Relaxed structures from a DFT study of the reaction O-SiH2Me* + NH3 → O-SiHMe(NH2)* + H2 (co-reactant's ligand exchange; following O-H* + SiH3Me → O-SiH2Me* + H2; the grafted Si is bonded to one O of the surface) on α-cristobalite SiO2(101) with 4.9 single silanols per nm²

They can include metastable forms, forms that only their symmetry keeps from distorting, and reference structures, such as a clean host or a free molecule. Many lattices were held, and may come from another functional. Learned potentials proposed many of the starting structures, and made any amorphous part.

A slab (1 C, 23 H, 1 N, 64 O and 33 Si atoms), relaxed in r2SCAN+rVV10 with the first 40 atoms held:
122
Lattice="12.8567 0 0 -2.0524 12.6918 0 0 0 25" pbc="T T F"
H 7.08 2.814 6
H 3.353 5.987 6
H -0.375 9.16 6
H 8.755 12.333 6
H 1.73 0.184 6.474
H 10.859 3.357 6.474
H 7.132 6.53 6.474
H 3.405 9.703 6.474
O 5.86 1.102 7.332
O 2.133 4.275 7.332
O 11.262 7.448 7.332
O 7.535 10.621 7.332
Si 6.589 2.542 7.355
Si 2.862 5.715 7.355
Si -0.866 8.888 7.355
Si 8.264 12.061 7.355
Si 2.254 0.294 7.843
O 9.266 0.518 7.774
Si 11.383 3.467 7.843
O 5.539 3.691 7.774
Si 7.656 6.64 7.843
O 1.812 6.864 7.774
Si 3.929 9.813 7.843
O 10.942 10.037 7.774
O 0 2.816 7.898
O 9.129 5.989 7.898
O 5.402 9.162 7.898
O 1.675 12.335 7.898
Si 5.232 0.017 8.345
O 2.383 1.84 8.29
Si 1.505 3.19 8.345
O 11.512 5.013 8.29
Si 10.634 6.363 8.345
O 7.785 8.186 8.29
Si 6.907 9.536 8.345
O 4.058 11.358 8.29
O 7.806 2.577 8.414
O 4.078 5.75 8.414
O 0.351 8.923 8.414
O 9.48 12.096 8.414
Si 9.106 1.72 8.848
Si 10.776 11.237 8.847
O 10.411 2.673 8.868
Si 5.381 4.894 8.854
O 6.683 5.85 8.865
Si 1.651 8.066 8.855
O 2.954 9.02 8.865
O -0.776 12.193 8.869
O 5.233 0.625 9.847
O 1.52 3.813 9.833
O 10.673 7.015 9.818
O 6.951 10.188 9.816
O 8.904 1.142 10.341
O 10.532 10.652 10.33
O 5.215 4.331 10.36
O 1.464 7.493 10.355
O 9.28 5.299 11.218
O 5.491 8.505 11.194
Si 4.61 0.397 11.324
O 0.135 2.149 11.333
Si 0.899 3.579 11.298
Si 10.017 6.74 11.259
Si 6.277 9.921 11.251
O 1.739 11.694 11.332
O -0.138 4.77 11.635
O 8.962 7.911 11.606
O 5.258 11.123 11.59
O 3.626 1.633 11.68
Si 11.063 10.802 11.849
Si 9.42 1.328 11.862
Si 5.725 4.554 11.885
Si 1.959 7.7 11.886
O 10.888 0.677 12.049
O -0.327 10.159 11.983
O 7.196 3.934 12.121
O 3.435 7.084 12.102
O 9.567 2.887 12.261
O 5.836 6.12 12.263
Si 4.974 7.483 12.349
O 2.062 9.256 12.295
O -1.658 12.36 12.276
O 5.8 0.395 12.423
Si 12.424 1.049 12.369
O 2.081 3.628 12.396
Si 8.75 4.276 12.365
O 11.179 6.783 12.384
O 7.433 9.92 12.381
Si 1.174 10.609 12.403
Si 8.741 9.044 12.744
O 8.385 0.561 12.832
Si 3.417 2.797 12.791
Si -0.361 5.922 12.755
O 0.927 6.891 12.839
O 10.021 10.03 12.819
Si 5.079 12.231 12.76
O 4.689 3.783 12.854
O 8.987 4.964 13.825
O 5.165 8.208 13.799
O -0.208 1.71 13.854
O 1.279 11.257 13.861
H 9.902 4.946 14.146
O -0.736 5.242 14.19
H 6.066 8.202 14.155
O 8.387 8.341 14.169
H 4.823 10.539 14.199
O 4.943 11.498 14.203
O 3.215 2.189 14.286
H 8.77 7.474 14.344
H 2.364 1.76 14.435
H -0.196 4.501 14.483
H 12.356 1.183 14.604
H 0.036 8.664 14.738
H -1.288 9.835 14.838
H 4.339 0.774 15.29
C -0.348 9.521 15.303
H 3.42 12.276 15.381
Si 0.925 10.911 15.463
N 2.528 12.594 15.757
H 0.124 11.968 16.145
H 1.986 10.226 16.247
H -0.589 9.157 16.31
H 4.71 0.1 16.744

A slab (1 C, 23 H, 1 N, 64 O and 33 Si atoms), relaxed in r2SCAN+rVV10 with the first 40 atoms held:
122
Lattice="12.8567 0 0 -2.0524 12.6918 0 0 0 25" pbc="T T F"
H 7.08 2.814 6
H 3.353 5.987 6
H -0.375 9.16 6
H 8.755 12.333 6
H 1.73 0.184 6.474
H 10.859 3.357 6.474
H 7.132 6.53 6.474
H 3.405 9.703 6.474
O 5.86 1.102 7.332
O 2.133 4.275 7.332
O 11.262 7.448 7.332
O 7.535 10.621 7.332
Si 6.589 2.542 7.355
Si 2.862 5.715 7.355
Si -0.866 8.888 7.355
Si 8.264 12.061 7.355
Si 2.254 0.294 7.843
O 9.266 0.518 7.774
Si 11.383 3.467 7.843
O 5.539 3.691 7.774
Si 7.656 6.64 7.843
O 1.812 6.864 7.774
Si 3.929 9.813 7.843
O 10.942 10.037 7.774
O 0 2.816 7.898
O 9.129 5.989 7.898
O 5.402 9.162 7.898
O 1.675 12.335 7.898
Si 5.232 0.017 8.345
O 2.383 1.84 8.29
Si 1.505 3.19 8.345
O 11.512 5.013 8.29
Si 10.634 6.363 8.345
O 7.785 8.186 8.29
Si 6.907 9.536 8.345
O 4.058 11.358 8.29
O 7.806 2.577 8.414
O 4.078 5.75 8.414
O 0.351 8.923 8.414
O 9.48 12.096 8.414
Si 10.775 11.237 8.848
Si 9.109 1.72 8.854
O 10.409 2.678 8.866
Si 5.379 4.893 8.856
O 6.681 5.848 8.865
Si 1.651 8.066 8.853
O 2.954 9.021 8.866
O -0.774 12.187 8.869
O 5.24 0.636 9.839
O 1.524 3.834 9.822
O 10.673 7.012 9.818
O 6.933 10.178 9.824
O 10.52 10.648 10.33
O 8.943 1.149 10.357
O 5.197 4.33 10.361
O 1.459 7.493 10.354
O 9.226 5.316 11.203
Si 9.997 6.741 11.25
O 5.483 8.499 11.223
Si 4.6 0.402 11.303
O 0.131 2.127 11.251
Si 0.877 3.567 11.272
Si 6.271 9.915 11.267
O 1.75 11.681 11.294
O -0.167 4.753 11.618
O 8.959 7.929 11.585
O 5.254 11.116 11.624
O 3.6 1.618 11.661
Si 11.047 10.816 11.848
Si 9.431 1.358 11.89
Si 5.678 4.535 11.897
Si 1.934 7.689 11.89
O -0.342 10.162 11.976
O 10.902 0.748 12.146
O 7.156 3.929 12.134
O 3.411 7.085 12.126
O 9.537 2.923 12.276
O 5.794 6.101 12.286
O 2.039 9.248 12.301
O -1.655 12.372 12.251
O 5.782 0.408 12.411
Si 12.462 1.083 12.384
O 2.045 3.619 12.386
Si 8.704 4.301 12.362
O 11.151 6.763 12.383
Si 4.953 7.475 12.371
O 7.433 9.921 12.393
Si 1.164 10.605 12.354
Si -0.389 5.897 12.746
Si 8.745 9.043 12.744
O 8.372 0.578 12.829
Si 3.358 2.758 12.796
O 0.892 6.881 12.83
O 10.024 10.032 12.831
Si 5.066 12.254 12.762
O 4.64 3.75 12.853
O 8.94 5.022 13.81
O 5.15 8.193 13.825
O 1.231 11.268 13.812
O -0.137 1.734 13.854
H 0.793 1.793 14.127
H 9.85 4.978 14.14
O 2.976 2.119 14.226
O -0.76 5.217 14.179
H 8.685 7.374 14.228
H 6.057 8.194 14.165
O 8.414 8.299 14.155
O 4.861 11.576 14.228
H 4.834 10.612 14.269
H -0.263 4.439 14.455
H 3.567 1.448 14.684
H 5.366 0.159 15.283
Si 1.453 11.445 15.415
N 4.402 0.236 15.599
H 1.414 3.507 15.846
H 2.212 10.264 15.897
H -0.735 12.472 15.86
H -0.775 10.731 16.16
H 0.804 3.6 16.267
C -0.168 11.634 16.276
H 4.407 0.624 16.536
H -0.038 11.808 17.348

A slab (1 C, 23 H, 1 N, 64 O and 33 Si atoms), relaxed in r2SCAN+rVV10 with the first 40 atoms held:
122
Lattice="12.8567 0 0 -2.0524 12.6918 0 0 0 25" pbc="T T F"
H 7.08 2.814 6
H 3.353 5.987 6
H -0.375 9.16 6
H 8.755 12.333 6
H 1.73 0.184 6.474
H 10.859 3.357 6.474
H 7.132 6.53 6.474
H 3.405 9.703 6.474
O 5.86 1.102 7.332
O 2.133 4.275 7.332
O 11.262 7.448 7.332
O 7.535 10.621 7.332
Si 6.589 2.542 7.355
Si 2.862 5.715 7.355
Si -0.866 8.888 7.355
Si 8.264 12.061 7.355
Si 2.254 0.294 7.843
O 9.266 0.518 7.774
Si 11.383 3.467 7.843
O 5.539 3.691 7.774
Si 7.656 6.64 7.843
O 1.812 6.864 7.774
Si 3.929 9.813 7.843
O 10.942 10.037 7.774
O 0 2.816 7.898
O 9.129 5.989 7.898
O 5.402 9.162 7.898
O 1.675 12.335 7.898
Si 5.232 0.017 8.345
O 2.383 1.84 8.29
Si 1.505 3.19 8.345
O 11.512 5.013 8.29
Si 10.634 6.363 8.345
O 7.785 8.186 8.29
Si 6.907 9.536 8.345
O 4.058 11.358 8.29
O 7.806 2.577 8.414
O 4.078 5.75 8.414
O 0.351 8.923 8.414
O 9.48 12.096 8.414
Si 10.775 11.238 8.846
Si 9.11 1.72 8.855
O 10.409 2.678 8.865
Si 5.378 4.893 8.857
O 6.681 5.848 8.865
Si 1.65 8.065 8.852
O 2.953 9.021 8.867
O -0.772 12.186 8.869
O 5.231 0.621 9.845
O 1.53 3.842 9.816
O 10.676 7.014 9.818
O 6.935 10.179 9.824
O 1.451 7.485 10.348
O 10.515 10.659 10.33
O 8.951 1.153 10.361
O 5.196 4.334 10.364
O 0.149 2.123 11.237
O 9.224 5.324 11.2
O 5.47 8.513 11.223
Si 4.607 0.422 11.324
Si 0.884 3.568 11.263
Si 10 6.745 11.25
Si 6.268 9.923 11.264
O 1.757 11.702 11.368
O -0.176 4.745 11.599
O 8.967 7.937 11.586
O 5.259 11.133 11.613
O 3.615 1.648 11.658
Si 11.044 10.826 11.846
Si 9.441 1.368 11.893
Si 5.676 4.544 11.899
Si 1.928 7.678 11.883
O -0.347 10.164 11.971
O 7.154 3.938 12.135
O 3.407 7.079 12.112
O 10.917 0.77 12.153
O 9.536 2.934 12.28
O 5.798 6.113 12.281
O 2.029 9.237 12.293
O -1.65 12.376 12.267
O 5.807 0.439 12.412
Si 12.479 1.097 12.387
O 2.048 3.638 12.374
Si 8.702 4.311 12.361
O 11.154 6.759 12.386
Si 4.945 7.481 12.365
O 7.428 9.921 12.393
Si 1.157 10.596 12.383
Si -0.39 5.878 12.738
Si 8.743 9.049 12.744
O 8.392 0.579 12.836
Si 3.354 2.776 12.806
O 0.889 6.867 12.828
O 10.02 10.044 12.831
Si 5.078 12.264 12.76
O 4.641 3.77 12.865
O -0.105 1.772 13.843
O 8.935 5.039 13.807
O 5.128 8.2 13.821
O 1.218 11.186 13.881
H 0.82 1.759 14.147
H 9.844 4.994 14.143
O 2.973 2.127 14.224
O -0.747 5.17 14.163
H 8.695 7.384 14.236
H 6.027 8.189 14.178
O 8.425 8.309 14.16
H 4.823 10.604 14.235
O 4.873 11.568 14.216
H -0.356 4.304 14.333
H -1.189 9.255 14.667
H 3.682 1.62 14.757
H 0.319 8.414 15.073
H 5.289 0.081 15.157
C -0.341 9.239 15.358
Si 0.566 10.856 15.359
N 4.883 0.897 15.613
H 5.641 1.562 15.732
H -0.329 11.981 15.723
H 1.692 10.823 16.328
H -0.73 9.026 16.359
H 4.602 0.605 16.544

A slab (1 C, 23 H, 1 N, 64 O and 33 Si atoms), relaxed in r2SCAN+rVV10 with the first 40 atoms held:
122
Lattice="12.8567 0 0 -2.0524 12.6918 0 0 0 25" pbc="T T F"
H 7.08 2.814 6
H 3.353 5.987 6
H -0.375 9.16 6
H 8.755 12.333 6
H 1.73 0.184 6.474
H 10.859 3.357 6.474
H 7.132 6.53 6.474
H 3.405 9.703 6.474
O 5.86 1.102 7.332
O 2.133 4.275 7.332
O 11.262 7.448 7.332
O 7.535 10.621 7.332
Si 6.589 2.542 7.355
Si 2.862 5.715 7.355
Si -0.866 8.888 7.355
Si 8.264 12.061 7.355
Si 2.254 0.294 7.843
O 9.266 0.518 7.774
Si 11.383 3.467 7.843
O 5.539 3.691 7.774
Si 7.656 6.64 7.843
O 1.812 6.864 7.774
Si 3.929 9.813 7.843
O 10.942 10.037 7.774
O 0 2.816 7.898
O 9.129 5.989 7.898
O 5.402 9.162 7.898
O 1.675 12.335 7.898
Si 5.232 0.017 8.345
O 2.383 1.84 8.29
Si 1.505 3.19 8.345
O 11.512 5.013 8.29
Si 10.634 6.363 8.345
O 7.785 8.186 8.29
Si 6.907 9.536 8.345
O 4.058 11.358 8.29
O 7.806 2.577 8.414
O 4.078 5.75 8.414
O 0.351 8.923 8.414
O 9.48 12.096 8.414
Si 9.109 1.72 8.854
O 10.408 2.678 8.865
Si 5.379 4.894 8.854
O 6.681 5.85 8.864
Si 1.651 8.065 8.852
O 2.953 9.022 8.867
Si 10.776 11.238 8.85
O -0.773 12.187 8.868
O 5.228 0.629 9.842
O 1.529 3.839 9.818
O 10.667 7.012 9.82
O 6.932 10.183 9.821
O 1.46 7.477 10.345
O 10.53 10.659 10.338
O 8.943 1.151 10.358
O 5.201 4.332 10.359
O 0.111 2.145 11.235
O 9.193 5.347 11.213
O 5.446 8.537 11.223
Si 4.588 0.443 11.315
Si 0.866 3.58 11.26
Si 9.984 6.761 11.253
Si 6.255 9.942 11.259
O 1.722 11.733 11.356
O 3.608 1.683 11.637
O -0.179 4.774 11.583
O 8.961 7.963 11.582
O 5.25 11.158 11.599
Si 9.424 1.377 11.89
Si 5.669 4.561 11.894
Si 1.924 7.694 11.881
Si 11.041 10.841 11.862
O -0.351 10.186 12.018
O 3.399 7.094 12.142
O 10.894 0.775 12.161
O 7.139 3.944 12.162
O 9.526 2.947 12.261
O 5.797 6.133 12.257
O 2.031 9.26 12.256
O -1.664 12.399 12.258
O 5.785 0.455 12.408
Si 12.455 1.111 12.385
O 2.017 3.636 12.386
Si 8.69 4.321 12.369
O 11.136 6.767 12.39
Si 4.942 7.497 12.367
O 7.411 9.942 12.391
Si 1.163 10.619 12.386
Si -0.399 5.896 12.731
Si 8.728 9.072 12.742
O 8.363 0.606 12.836
Si 3.344 2.796 12.799
O 0.871 6.898 12.824
O 10.002 10.065 12.836
Si 5.056 12.28 12.753
O 4.62 3.804 12.859
O -0.13 1.789 13.841
O 8.932 5.024 13.825
O 5.156 8.204 13.826
O 1.284 11.201 13.88
H 9.845 4.985 14.149
O 8.378 8.328 14.149
H 0.785 1.751 14.163
O 3.018 2.136 14.226
O -0.744 5.175 14.152
H 6.067 8.195 14.156
H 4.892 10.615 14.237
O 4.845 11.578 14.205
H -0.351 4.309 14.314
H 8.703 7.425 14.261
H 3.828 1.799 14.744
H 5.987 2.017 14.933
H 1.239 8.248 15.099
H 5.59 0.461 15.235
H 2.882 8.886 15.241
N 5.307 1.424 15.402
Si 1.204 10.694 15.447
C 1.863 8.973 15.629
H -0.21 10.77 15.889
H 2.001 11.651 16.251
H 5.399 1.597 16.397
H 1.879 8.687 16.686

A slab (1 C, 23 H, 1 N, 64 O and 33 Si atoms), relaxed in r2SCAN+rVV10 with the first 40 atoms held:
122
Lattice="12.8567 0 0 -2.0524 12.6918 0 0 0 25" pbc="T T F"
H 7.08 2.814 6
H 3.353 5.987 6
H -0.375 9.16 6
H 8.755 12.333 6
H 1.73 0.184 6.474
H 10.859 3.357 6.474
H 7.132 6.53 6.474
H 3.405 9.703 6.474
O 5.86 1.102 7.332
O 2.133 4.275 7.332
O 11.262 7.448 7.332
O 7.535 10.621 7.332
Si 6.589 2.542 7.355
Si 2.862 5.715 7.355
Si -0.866 8.888 7.355
Si 8.264 12.061 7.355
Si 2.254 0.294 7.843
O 9.266 0.518 7.774
Si 11.383 3.467 7.843
O 5.539 3.691 7.774
Si 7.656 6.64 7.843
O 1.812 6.864 7.774
Si 3.929 9.813 7.843
O 10.942 10.037 7.774
O 0 2.816 7.898
O 9.129 5.989 7.898
O 5.402 9.162 7.898
O 1.675 12.335 7.898
Si 5.232 0.017 8.345
O 2.383 1.84 8.29
Si 1.505 3.19 8.345
O 11.512 5.013 8.29
Si 10.634 6.363 8.345
O 7.785 8.186 8.29
Si 6.907 9.536 8.345
O 4.058 11.358 8.29
O 7.806 2.577 8.414
O 4.078 5.75 8.414
O 0.351 8.923 8.414
O 9.48 12.096 8.414
Si 1.645 8.065 8.848
Si 10.777 11.24 8.845
Si 9.107 1.719 8.857
O 10.409 2.675 8.864
Si 5.379 4.895 8.858
O 6.683 5.848 8.865
O 2.955 9.014 8.87
O -0.772 12.189 8.868
O 5.264 0.625 9.842
O 1.547 3.833 9.822
O 10.668 7.01 9.821
O 6.947 10.149 9.835
O 1.384 7.492 10.336
O 10.539 10.661 10.332
O 8.936 1.152 10.361
O 5.191 4.355 10.372
O 0.152 2.097 11.209
O 9.256 5.295 11.212
Si 4.654 0.361 11.312
Si 0.895 3.535 11.261
Si 10.019 6.723 11.263
O 5.492 8.505 11.282
Si 6.302 9.911 11.293
O 1.818 11.632 11.296
O -0.157 4.707 11.616
O 8.982 7.902 11.633
O 5.307 11.131 11.624
O 3.623 1.561 11.656
Si 11.09 10.827 11.84
Si 9.431 1.342 11.895
Si 5.678 4.542 11.909
O 3.402 6.998 11.944
Si 1.926 7.632 11.851
O -0.301 10.165 11.957
O 10.915 0.739 12.114
O 7.158 3.938 12.118
O 9.533 2.906 12.296
O 2.057 9.18 12.313
Si 1.216 10.564 12.35
O -1.62 12.38 12.266
O 5.812 0.378 12.434
Si 12.469 1.078 12.357
O 2.057 3.563 12.386
Si 8.707 4.29 12.368
O 5.768 6.094 12.361
O 11.191 6.738 12.379
Si 4.896 7.454 12.368
O 7.477 9.899 12.41
Si -0.37 5.846 12.748
Si 3.382 2.716 12.765
O 4.649 3.715 12.847
O 0.919 6.822 12.832
Si 8.805 9.045 12.766
O 10.069 10.053 12.826
Si 5.092 12.219 12.82
O 8.41 0.548 12.854
O -0.152 1.776 13.815
O 8.908 5.02 13.815
O 1.305 11.214 13.825
O 4.966 8.099 13.857
H 4.643 9.004 13.965
H 0.762 1.751 14.14
O 3.01 2.05 14.207
H 9.813 5.021 14.159
O -0.729 5.143 14.173
O 8.639 8.372 14.238
O 4.834 11.492 14.222
H -0.403 4.245 14.311
H 8.505 7.416 14.26
H 3.552 1.314 14.509
H -0.005 8.528 14.814
H 5.561 11.045 14.779
H -1.162 9.826 15.136
H 7.136 9.495 15.247
Si 1.18 10.613 15.36
C -0.211 9.391 15.456
H 2.464 9.975 15.742
N 6.542 10.154 15.749
H 0.948 11.79 16.234
H 7.15 10.727 16.325
H 5.967 9.605 16.379
H -0.333 9.018 16.477

A slab (1 C, 23 H, 1 N, 64 O and 33 Si atoms), relaxed in r2SCAN+rVV10 with the first 40 atoms held:
122
Lattice="12.8567 0 0 -2.0524 12.6918 0 0 0 25" pbc="T T F"
H 7.08 2.814 6
H 3.353 5.987 6
H -0.375 9.16 6
H 8.755 12.333 6
H 1.73 0.184 6.474
H 10.859 3.357 6.474
H 7.132 6.53 6.474
H 3.405 9.703 6.474
O 5.86 1.102 7.332
O 2.133 4.275 7.332
O 11.262 7.448 7.332
O 7.535 10.621 7.332
Si 6.589 2.542 7.355
Si 2.862 5.715 7.355
Si -0.866 8.888 7.355
Si 8.264 12.061 7.355
Si 2.254 0.294 7.843
O 9.266 0.518 7.774
Si 11.383 3.467 7.843
O 5.539 3.691 7.774
Si 7.656 6.64 7.843
O 1.812 6.864 7.774
Si 3.929 9.813 7.843
O 10.942 10.037 7.774
O 0 2.816 7.898
O 9.129 5.989 7.898
O 5.402 9.162 7.898
O 1.675 12.335 7.898
Si 5.232 0.017 8.345
O 2.383 1.84 8.29
Si 1.505 3.19 8.345
O 11.512 5.013 8.29
Si 10.634 6.363 8.345
O 7.785 8.186 8.29
Si 6.907 9.536 8.345
O 4.058 11.358 8.29
O 7.806 2.577 8.414
O 4.078 5.75 8.414
O 0.351 8.923 8.414
O 9.48 12.096 8.414
Si 10.775 11.238 8.846
Si 9.11 1.72 8.854
O 10.409 2.678 8.865
Si 5.379 4.893 8.857
O 6.681 5.849 8.865
Si 1.65 8.065 8.853
O 2.954 9.021 8.868
O -0.772 12.186 8.87
O 5.234 0.627 9.843
O 1.529 3.841 9.817
O 10.674 7.012 9.819
O 6.934 10.18 9.823
O 10.517 10.656 10.33
O 8.95 1.149 10.359
O 5.197 4.332 10.363
O 1.453 7.489 10.35
O 0.14 2.13 11.241
O 9.22 5.328 11.207
O 5.478 8.51 11.226
Si 4.606 0.422 11.318
Si 0.882 3.571 11.265
Si 9.999 6.747 11.253
Si 6.27 9.924 11.266
O 1.758 11.701 11.351
O -0.171 4.755 11.601
O 8.968 7.943 11.589
O 5.256 11.129 11.617
O 3.611 1.646 11.654
Si 11.048 10.828 11.845
Si 9.44 1.365 11.891
Si 5.676 4.541 11.899
Si 1.93 7.685 11.885
O -0.343 10.167 11.973
O 7.154 3.935 12.14
O 3.408 7.083 12.115
O 10.914 0.764 12.153
O 9.538 2.932 12.272
O 5.795 6.109 12.282
O 2.033 9.244 12.294
O -1.647 12.38 12.258
O 5.804 0.438 12.408
Si 12.475 1.096 12.387
O 2.046 3.636 12.377
Si 8.702 4.308 12.364
O 11.154 6.762 12.388
Si 4.948 7.48 12.368
O 7.433 9.93 12.391
Si 1.162 10.603 12.377
Si -0.388 5.887 12.74
Si 8.746 9.056 12.745
O 8.389 0.581 12.834
Si 3.353 2.772 12.805
O 0.89 6.877 12.83
O 10.025 10.048 12.833
Si 5.075 12.265 12.76
O 4.64 3.764 12.863
O -0.11 1.761 13.847
O 8.938 5.023 13.815
O 5.131 8.196 13.825
O 1.232 11.211 13.867
H 9.848 4.977 14.147
H 0.814 1.744 14.153
O 2.976 2.12 14.223
O -0.745 5.181 14.166
H 6.033 8.198 14.175
O 8.42 8.322 14.161
H 4.802 10.614 14.243
O 4.873 11.577 14.22
H 8.712 7.405 14.254
H -0.33 4.332 14.356
H -1.179 9.333 14.749
H 3.693 1.624 14.753
H 0.327 8.466 15.098
H 5.354 0.128 15.177
C -0.307 9.302 15.408
Si 0.627 10.903 15.369
N 4.93 0.947 15.61
H 5.665 1.645 15.68
H -0.239 12.045 15.754
H 1.784 10.857 16.301
H -0.662 9.096 16.423
H 4.683 0.686 16.559

A slab (1 C, 20 H, 64 O and 33 Si atoms), relaxed in r2SCAN+rVV10 with the first 40 atoms held:
118
Lattice="12.8567 0 0 -2.0524 12.6918 0 0 0 25" pbc="T T F"
H 7.08 2.814 6
H 3.353 5.987 6
H -0.375 9.16 6
H 8.755 12.333 6
H 1.73 0.184 6.474
H 10.859 3.357 6.474
H 7.132 6.53 6.474
H 3.405 9.703 6.474
O 5.86 1.102 7.332
O 2.133 4.275 7.332
O 11.262 7.448 7.332
O 7.535 10.621 7.332
Si 6.589 2.542 7.355
Si 2.862 5.715 7.355
Si -0.866 8.888 7.355
Si 8.264 12.061 7.355
Si 2.254 0.294 7.843
O 9.266 0.518 7.774
Si 11.383 3.467 7.843
O 5.539 3.691 7.774
Si 7.656 6.64 7.843
O 1.812 6.864 7.774
Si 3.929 9.813 7.843
O 10.942 10.037 7.774
O 0 2.816 7.898
O 9.129 5.989 7.898
O 5.402 9.162 7.898
O 1.675 12.335 7.898
Si 5.232 0.017 8.345
O 2.383 1.84 8.29
Si 1.505 3.19 8.345
O 11.512 5.013 8.29
Si 10.634 6.363 8.345
O 7.785 8.186 8.29
Si 6.907 9.536 8.345
O 4.058 11.358 8.29
O 7.806 2.577 8.414
O 4.078 5.75 8.414
O 0.351 8.923 8.414
O 9.48 12.096 8.414
Si 10.774 11.238 8.848
Si 9.108 1.72 8.854
O 10.41 2.676 8.865
Si 5.38 4.894 8.853
O 6.682 5.849 8.865
Si 1.65 8.066 8.854
O 2.954 9.02 8.868
O -0.773 12.187 8.87
O 5.25 0.62 9.846
O 1.533 3.822 9.829
O 10.676 7.015 9.818
O 6.931 10.181 9.822
O 10.516 10.661 10.333
O 8.93 1.151 10.354
O 5.198 4.329 10.356
O 1.451 7.492 10.353
O 0.131 2.109 11.244
O 9.236 5.317 11.2
O 5.476 8.513 11.227
Si 4.619 0.385 11.314
Si 0.879 3.546 11.274
Si 10.005 6.742 11.252
Si 6.268 9.928 11.267
O 1.754 11.673 11.315
O -0.162 4.734 11.619
O 8.968 7.929 11.592
O 5.257 11.134 11.619
O 3.618 1.61 11.652
Si 9.42 1.359 11.886
Si 5.691 4.545 11.886
Si 1.932 7.676 11.889
Si 11.042 10.818 11.852
O -0.347 10.161 11.974
O 10.891 0.736 12.119
O 7.163 3.932 12.123
O 3.412 7.076 12.107
O 9.546 2.924 12.271
O 5.802 6.11 12.272
O 2.027 9.233 12.313
O -1.659 12.37 12.28
O 5.78 0.389 12.438
Si 12.443 1.077 12.379
O 2.041 3.586 12.399
Si 8.712 4.301 12.359
O 11.165 6.758 12.38
Si 4.95 7.479 12.366
O 7.437 9.924 12.385
Si 1.16 10.597 12.367
Si -0.385 5.877 12.747
Si 8.741 9.043 12.747
O 8.366 0.595 12.835
Si 3.38 2.759 12.77
O 4.646 3.762 12.84
O 0.899 6.858 12.833
O 10.025 10.029 12.836
Si 5.077 12.246 12.792
O -0.189 1.757 13.843
O 8.936 5.025 13.806
O 5.119 8.182 13.827
O 1.233 11.245 13.841
H 0.703 1.679 14.21
O 3.04 2.102 14.221
H 9.838 4.972 14.157
O -0.754 5.183 14.175
H 6.02 8.218 14.18
O 8.408 8.308 14.16
O 4.96 11.548 14.244
H 8.684 7.387 14.251
H 4.731 10.612 14.273
H -0.358 4.325 14.367
H 3.659 1.458 14.577
H -1.115 9.336 14.76
H 0.394 8.469 15.098
C -0.238 9.305 15.413
Si 0.697 10.903 15.368
H -0.161 12.044 15.78
H 1.888 10.862 16.25
H -0.586 9.098 16.429

A slab (1 C, 21 H, 1 N, 64 O and 33 Si atoms), relaxed in r2SCAN+rVV10 with the first 40 atoms held:
120
Lattice="12.8567 0 0 -2.0524 12.6918 0 0 0 25" pbc="T T F"
H 7.08 2.814 6
H 3.353 5.987 6
H -0.375 9.16 6
H 8.755 12.333 6
H 1.73 0.184 6.474
H 10.859 3.357 6.474
H 7.132 6.53 6.474
H 3.405 9.703 6.474
O 5.86 1.102 7.332
O 2.133 4.275 7.332
O 11.262 7.448 7.332
O 7.535 10.621 7.332
Si 6.589 2.542 7.355
Si 2.862 5.715 7.355
Si -0.866 8.888 7.355
Si 8.264 12.061 7.355
Si 2.254 0.294 7.843
O 9.266 0.518 7.774
Si 11.383 3.467 7.843
O 5.539 3.691 7.774
Si 7.656 6.64 7.843
O 1.812 6.864 7.774
Si 3.929 9.813 7.843
O 10.942 10.037 7.774
O 0 2.816 7.898
O 9.129 5.989 7.898
O 5.402 9.162 7.898
O 1.675 12.335 7.898
Si 5.232 0.017 8.345
O 2.383 1.84 8.29
Si 1.505 3.19 8.345
O 11.512 5.013 8.29
Si 10.634 6.363 8.345
O 7.785 8.186 8.29
Si 6.907 9.536 8.345
O 4.058 11.358 8.29
O 7.806 2.577 8.414
O 4.078 5.75 8.414
O 0.351 8.923 8.414
O 9.48 12.096 8.414
Si 10.774 11.238 8.849
Si 9.109 1.72 8.854
O 10.409 2.678 8.865
Si 5.378 4.893 8.856
O 6.681 5.848 8.865
Si 1.651 8.065 8.854
O 2.954 9.021 8.867
O -0.772 12.186 8.869
O 5.239 0.637 9.839
O 1.533 3.84 9.817
O 10.674 7.01 9.82
O 6.929 10.178 9.825
O 10.514 10.664 10.335
O 8.95 1.151 10.359
O 5.189 4.329 10.36
O 1.456 7.486 10.351
O 0.143 2.117 11.227
O 9.218 5.32 11.203
O 5.481 8.499 11.227
Si 4.602 0.4 11.304
Si 0.88 3.562 11.259
Si 9.998 6.74 11.252
Si 6.27 9.914 11.268
O 1.759 11.675 11.29
O -0.175 4.74 11.598
O 8.967 7.934 11.589
O 5.254 11.115 11.629
O 3.596 1.61 11.665
Si 9.431 1.365 11.894
Si 5.67 4.532 11.896
Si 1.927 7.677 11.889
Si 11.043 10.825 11.854
O -0.345 10.169 11.966
O 7.149 3.926 12.127
O 3.407 7.082 12.122
O 10.907 0.767 12.16
O 9.53 2.93 12.283
O 5.788 6.097 12.288
O 2.028 9.238 12.295
Si 1.164 10.6 12.346
O -1.658 12.378 12.274
O 5.786 0.411 12.41
Si 12.469 1.097 12.381
O 2.044 3.62 12.374
Si 8.694 4.306 12.361
O 11.152 6.749 12.386
Si 4.948 7.473 12.372
O 7.435 9.923 12.392
Si -0.39 5.872 12.739
Si 8.746 9.046 12.748
O 8.377 0.576 12.829
Si 3.351 2.755 12.796
O 0.885 6.863 12.826
O 10.024 10.037 12.837
Si 5.067 12.255 12.765
O 4.635 3.744 12.854
O -0.109 1.788 13.833
O 8.917 5.033 13.809
O 5.147 8.193 13.825
O 1.24 11.258 13.803
H 0.828 1.838 14.093
O 2.949 2.12 14.223
H 9.822 4.983 14.153
O -0.745 5.155 14.16
H 8.688 7.382 14.241
H 6.05 8.176 14.175
O 8.41 8.305 14.159
O 4.855 11.579 14.231
H -0.38 4.275 14.31
H 4.863 10.615 14.274
H 3.533 1.452 14.691
H 5.295 0.085 15.283
Si 1.316 11.475 15.414
N 4.34 0.215 15.614
H -0.835 12.649 15.639
H -1.012 10.915 15.932
H 1.945 10.269 16.005
C -0.366 11.78 16.109
H 4.381 0.594 16.553
H -0.334 11.951 17.189
